Simulation summary

Compound, Symmetry, Theory, Volume [Å3/atom]
YNi2Cu, R-3m, r²SCAN, 16
La2IrSn, P21/m, r²SCAN, 29
CaLa4S5, I4/m, r2SCAN+rVV10, 25
Zr6PdAu5, C2/m, r²SCAN, 20
Mn3Rh4Ga, I4/mmm, r²SCAN, 14
BaSr2LaRh, P4/mmm, r²SCAN, 43
FeCoNiZn, F-43m, r²SCAN, 11
Pd4In3Ga4, Immm, r²SCAN, 18